monoclinic ZrO2 (P21/c), interstitial Zr, charge +3, spin 1/2, about C1 symmetry, nucleus: Zr with 7 O at 2.01 to 2.26 Å, 2.96 Å from the atom with the most spin by DD-PBE0 on HSE06 geometries (remark: hardly checked against measurements for such a metal; much of the isotropic part may be the PAW potential's error; the isotropic part is numerically unsure by about 3 MHz; the orbital term is left out, and may be large; the isotropic part lacks core polarization) → isotropic ⁹¹Zr HFCC 5.05 MHz
HfZrO4 (HZO) (No. 7), Ge-for-Hf substitution, polar orthorhombic phase, Hf and Zr in alternate (001) planes, charge +1, spin 1/2, about C1 symmetry, nucleus: Zr with 7 O at 2.01 to 2.39 Å, 2.39 Å from the atom with the most spin by PBEsol on HSE06 geometries (remark: the isotropic part is numerically unsure by about 3 MHz; the isotropic part lacks core polarization) → isotropic ⁹¹Zr HFCC 2.74 MHz